CuAg3Hg2Sn2S4Se4 (P1) / PET-OMAD-S (machine-learned potential) / formation energy from the elements: -0.23 eV/atom
Ba2Al3GaO8 (P3) / SevenNet-0+D3(BJ) (machine-learned potential) / maximum zone-centre vibrational frequency of the computational cell: 942.9 cm⁻¹
iron nitride (FeN4) (P-1) / MVS / calculated band gap: 0.00 eV
Mn-Fe-Co compound MnFe3Co3 (R3m) / MEAM (force field) / arithmetic mean of the Voigt and Reuss shear moduli: 58.88 GPa / VRH-averaged elastic modulus E: 159.4 GPa / elastic stiffness c11: 281.9 GPa / elastic stiffness c12: 137.2 GPa / elastic stiffness c13: 120.9 GPa / elastic stiffness c33: 310.3 GPa
Ag4Sb3AsSe4 (Pm) / r2SCAN / formation energy from the elements: -0.12 eV/atom
Rh-Au-Cu compound RhAuCu4 (F-43m), neutral antisite Cu on the Rh sublattice, 24-atom cell, chemical potentials of the pure elements / r2SCAN / formation energy E_f: 0.16 eV
ordered InAs0.2Sb0.8 (C2/m), neutral Sb vacancy (site 1 of 2), 30 atoms/cell / r2SCAN / mean density of states in a window of roughly ±0.4 eV centred on EF: 0.468 states/eV per atom
Ag-Cu-Ni-Sn compound AgCuNiSn (P21/m), (010) face, 4.3 Å slab / HSE06 / calculated band gap: 0.00 eV
GaAl2C (P63/mmc), (10-10) surface, 13.2 Å film / r2SCAN / mean density of states in a window of roughly ±0.2 eV centred on EF: 0.159 states/eV per atom
Rb2Cu2TiS4 (P42/mcm), Cd substituting for Cu, 1 in 8 / SOGGA11 (remark: doubtful: the moment doesn't fit the electron count, so bands are partly filled on this k-mesh) / total spin moment per cell: 0.896 Bohr magnetons / highest spin magnetic moment among all atomic sites: 0.292 Bohr magnetons
Fe-Ni-Al compound FeNi4Al (C2/m), (100) face, 11.4 Å slab / EAM (force field) / surface formation energy: 1.80 J m⁻²
H4MnS2Cl2 (C2/m) / rev-vdW-DF2 / V/N: 16.4 Å3/atom
scandium silicide (ScSi) (Pnma), (001) face, 7.9 Å slab / HSE06 / calculated band gap: 0.00 eV [measured: bulk ScSi (Cmcm): band gap 0 eV (metallic, no gap)]
CuAlSSe (Cc) / PBEsol / bulk modulus B0: 82 GPa
Ti5Al2C3 MAX phase, N dopant on a C site (site 2 of 2), x_N = 11.1% / r2SCAN / unit cell dimension a: 3.057 angstrom / cell parameter along the c axis: 48.41 angstrom / average distance from the dopant site to its 6 nearest neighbors: 2.116 angstrom / ΔV/V (per-atom volumes): -0.644 %
Sc-Zr-Al compound Sc2ZrAl5 (I4/mmm), neutral antisite Zr on the Sc sublattice, 32-atom cell, chemical potentials of the pure elements / PET-OMat-S (machine-learned potential) / formation energy E_f: 0.01 eV